First-principles data

With r²SCAN, we obtain for TiZrCN (#160) (in the unit cell of HfZrCN) a basal-plane resistivity due to electron-phonon scattering at 300 K of 30.52 μΩ-cm, a ρ_c (phonon-limited, 300 K) of 29.21 μΩ-cm, an e-ph coupling constant of 0.748 and a 300 K electron mean free path of 3.632 nm.